Simulation summary

Crystal	Space group	Functional	Bandgap calculated with spin–orbit coupling (SOC) [eV]
ordered Hf0.5Ti0.5Fe	P4/mmm	r2SCAN	0.00
FeTaP2	Pnma	r2SCAN	0.00